First-principles data

According to HSE06 on r2SCAN+rVV10 geometries, polar Pca2₁ ZrO2 containing Ca on 3.12% of cation sites together with compensating O-site vacancies on 1.56% of O sites (clamped to the polar phase's (111) plane at +2% biaxial strain, in its own lowest orientation, one quasi-random Zr31CaO63 cell) (remark: not checked against measurements) has an energy relative to the polar o-phase (Pca2_1) film of 0.0 meV per formula unit.

According to rev-vdW-DF2, PH2* on Si-terminated NiSi2(111) has a sum of net atomic Bader charges over the adsorbate of -0.39 e, a ΔΦ upon adsorption (1 adsorbate per 1.15 nm²) of -0.01 eV and an upper end of the adsorbate's harmonic vibrational spectrum of 2276 cm⁻¹.

At the rev-vdW-DF2//r2SCAN+rVV10 level, triethylaluminium adsorbed on a full inhibitor layer of aniline (bound by aniline → C6H6N* + ½ H2; 1.9 per nm²) on clean Ru(0001) surface (1.57 nm² cell) (remark: not checked against measurements) shows a molecular adsorption energy (negative if bound) of -1.59 eV.

At the r2SCAN level, P21/c monoclinic HfO2 with 6.25% La and 6.25% Sc cation-site substitution and 3.12% compensating O-site vacancies (stress-free, one quasi-random Hf28La2Sc2O62 cell) shows an average clamped static dielectric constant of 18.3, a minimum principal value of the static relative permittivity tensor at fixed strain of 15.6, an intermediate principal static dielectric constant (strain-clamped) of 18.9 and a largest principal static dielectric constant at fixed strain of 20.4.

At the HSE06 level, an N dangling bond (backed by three Ga) with added H near the interface of Si3N4 on the polar faces of Al0.25Ga0.75N (1.0 Å into the Al0.25Ga0.75N from interface 2, the N face, (000-1), of Al0.25Ga0.75N against Si3N4) (remark: one site in one model; a lower structure may be missing; not checked against measurements) shows a binding energy (positive if bound) relative to interstitial H 5.8 Å into the Al0.25Ga0.75N (Fermi level at the VBM of Al0.25Ga0.75N) of 0.7 eV, a binding energy (positive if bound) relative to interstitial H 5.8 Å into the Al0.25Ga0.75N (Fermi level at mid-gap of Al0.25Ga0.75N) of 2.29 eV and a binding energy (positive if bound) relative to interstitial H 5.8 Å into the Al0.25Ga0.75N (Fermi level at the CBM of Al0.25Ga0.75N) of 1.36 eV.

According to RPBE//r2SCAN+rVV10, the removal of one surface atom as SiBr4(g) on silicon (100) surface, initially bare with p(2×2) buckled dimers, after adsorption of 3.4 × 10¹⁴ HBr molecules/cm² (1.18 nm² cell) (remark: not checked against measurements; an upper bound) has a lowest-energy removal cost among the sites examined, any ligands taken off the surface of 5.71 eV.

According to binary-encounter-Bethe (BEB) theory on Hartree-Fock orbitals with an ωB97M-V threshold, gaseous HfCp2 (name: bis(cyclopentadienyl)hafnium) (remark: not checked against measurements; Hartree-Fock's electronic state may differ from DFT's; a ground state's spin is unsure) has a total electron-impact ionization cross section Q_ion(8 eV) of 1.38 Å², a total electron-impact ionization cross section Q_ion(10 eV) of 2.92 Å², a total electron-impact ionization cross section Q_ion(12 eV) of 5.05 Å², a total electron-impact ionization cross section Q_ion(15 eV) of 7.83 Å², a total electron-impact ionization cross section Q_ion(20 eV) of 13.2 Å² and a total electron-impact ionization cross section Q_ion(30 eV) of 20.8 Å².

According to ωB97M-V//ωB97X-D3(BJ), the gas-phase ion-pair formation e⁻ + BH2(NH3) → BH2⁻ + NH3⁺ + e⁻ (remark: not checked against measurements; a ground state's spin is unsure) has a thermodynamic threshold (T = 0 K) of 11.15 eV.

According to RPBE//rev-vdW-DF2, transfer of CH2CHCCH2 from adsorbed Ir(CH2CHCCH2) to the Ir(111) surface, leaving an Ir adatom (remark: this method puts whole depositions too far uphill) has a ΔE_rxn (species adsorbed separately) of 0.15 eV.

At the RPBE on rescaled rev-vdW-DF2 geometries level, a single Sn-for-Si substitution 4.9 Å under the mixed Ni–Si termination of NiSi(111) (axes b < a < c) (remark: the same calculation in rev-vdW-DF2 missed its lab check on pure metals) shows a substitution energy E_sub (Sn from solid α-Sn, Si to solid Si) of 1.28 eV.

At the r2SCAN ΔSCF on r2SCAN+rVV10 geometries level, a surface O atom (bonded to H and 2 Al, and to Hf of the adsorbate; donating 2 H bonds to O; level with the adsorbate-free surface's top heavy atom; O-Al 1.86 to 2.09 Å, O-adsorbate Hf 2.25 Å) beside the adsorbed product of the step O-H* + HfI4 → O-HfI3* + HI on α-Al2O3 (0001) (hydroxylated, bridging OH: 15.3 nm⁻²) (coverage 0.73 per nm²) (remark: its lab check passed, but had no case like this; the product may have lower forms) shows a binding energy Eb of the oxygen 1s level with respect to the vacuum level of the surface without adsorbates (calibrated to one measured line) of 535.95 eV, an O 1s core-level shift with respect to the substrate line of 1.71 eV, an O 1s CLS in the initial-state approximation, relative to the substrate peak of 1.47 eV and a final-state (screening) contribution to the O 1s binding energy shift from the substrate line of 0.24 eV.

At the r2SCAN ΔSCF level, a Zn atom (with a share of the trapped electrons; neighbours O at 1.90, 1.94 and 2.19 Å; nearest metal In at 2.72 Å; 1.76 Å from the defect) at an O vacancy holding one H (charge -1; as H on metal; the missing O was bonded to 3 In and 1 Zn; nearest metals Zn at 1.8 Å, In at 1.8 Å, In at 2.2 Å, Zn at 2.9 Å and In at 3.2 Å) in a-InZnO (In:Zn = 2:1) (remark: not checked against measurements; a learned potential made the glass; it may ionize in a larger cell; metals trap two of the electrons, and in HSE06 such forms are almost never as stable as charge +1; without the cell's charged background, about 0.2 eV higher per unit of positive charge) shows a zinc 2p core-level binding energy minus its mean value in the film without defects of -0.01 eV.

According to PBEsol, perovskite SrTiO3 with 2 Sn for Ti in 8 formula units (one quasi-random cell, stress-free, space group Cc, pseudocubic axes a ≤ b ≤ c) (remark: not checked against measurements; omits the quantum motion that keeps real SrTiO3 non-polar; includes local shifts around the defects) has an average Ti polar off-centering along a of 0.096 angstrom, a mean Ti polar displacement ⟨ub⟩ of 0.019 angstrom and a polar displacement parallel to c averaged over titanium sites of 0.019 angstrom.

According to RPBE//rev-vdW-DF2, the loss of one Br atom from adsorbed AlBr2I to the Al/Sc-terminated Al3Sc(111) surface, leaving AlBrI* and Br* has an Ea from the adsorbed reactant of 0.33 eV and a transition-state energy referenced to the vapor-phase reactant of -0.89 eV.

According to LDA on r2SCAN+rVV10 geometries, a (100)-cut slab of alpha-PbO2-type TiO2 (Pbcn) with 8 cationic layers and vacuum on both sides (indexed on a 4.5 × 5.5 × 4.9 Å cell, bare) (remark: not checked against measurements) has a surface energy γ (mean of both faces) of 1.5 J m-2 and an absolute electrostatic potential energy difference between the vacuum regions on either side of the slab of 0.01 eV.

According to PBEsol, polar Pca2₁ ZrO2 containing Sr on 3.12% of cation sites together with compensating O-site vacancies on 1.56% of O sites (clamped to the polar phase's (111) plane at +2% biaxial strain, in its own lowest orientation, one quasi-random Zr31SrO63 cell) (remark: not checked against measurements) has a smallest of the three pseudocubic lattice parameters of 5.097 angstrom, a middle pseudocubic lattice parameter of 5.125 angstrom and a largest pseudocubic lattice parameter of 5.310 angstrom.